(11-20)-oriented Ti2Ir3Sn2 surface (No. 160), d_slab = 11.0 Å / GGA-PBEsol / surface energy γ 1.49 J m⁻²
alpha-silver gallate, Mo replacing Ga (Mo_{Ga}), 1-in-7 replacement / PBEsol+SOC / total spin magnetic moment of the cell 2.92 Bohr magnetons / maximum atom-resolved spin moment 2.257 Bohr magnetons / largest magnitude of the atomic orbital moment μL 0.069 Bohr magnetons